Calculated properties

Compound, System, Theory, Remark, Mean nearest-neighbour distance of aluminum [Å], Magnitude of the Al off-centring from the lattice site [Å], Supercell magnetic moment per dopant atom [μ_B], Average distance from the original host atom to its nearest neighbors before substitution [Å]
Al-substituted 3C-SiC (F-43m) at a doping level of 3.0×10²¹ atoms/cm³ (6.25% of C lattice positions), "neutral dopant in a -43m configuration, repeated periodically, cell clamped at the dopant-free r2SCAN lattice", DFT-r2SCAN, not checked against measurements, 2.198, 0.00, 0.94, 1.887